Within HSE06 hybrid DFT, La3Sc2Al2BO12 [I41/acd, tetragonal] is found to have an E_f of -3.4 eV per atom.
In the lab, ZnS (F-43m) shows a formation enthalpy of -206 kJ/mol (zincblende, 298.15 K). Within r2SCAN+rVV10, zinc blende ZnS [F-43m, cubic] is found to have an E_f of -1.0 eV per atom.
Within r2SCAN+rVV10, ordered K0.5Li0.5Sn [I41/acd, tetragonal] is found to have an E_f of -0.3 eV per atom.
Within r2SCAN meta-GGA, Mn2TiSi [Fm-3m] is found to have an E_f of -0.4 eV per atom.
MgP2 [Pna21, orthorhombic] was studied in r2SCAN meta-GGA, where its E_f equals -0.5 eV per atom.
Ti6Sn2N [Fm-3m, cubic] was studied in r2SCAN meta-GGA, where its E_f equals -0.7 eV per atom.
LiBe2BO4 [I-42m, tetragonal] was studied in r2SCAN meta-GGA, where its E_f equals -2.7 eV per atom.
PbZn6In8Se20 [I-4] was studied in r2SCAN+rVV10, where its E_f equals -0.7 eV per atom.
Ca2GeSiN4 [I-4, tetragonal] was studied in HSE06 hybrid DFT, where its E_f equals -1.0 eV per atom.
CuBF4 [I-4, tetragonal] was studied in HSE06 hybrid DFT, where its E_f equals -2.4 eV per atom.
Within HSEsol, HgGa2O4 [Fd-3m, cubic] is found to have an E_f of -1.5 eV per atom.
Within r2SCAN meta-GGA, PdInSb [Cmce] is found to have an E_f of -0.3 eV per atom.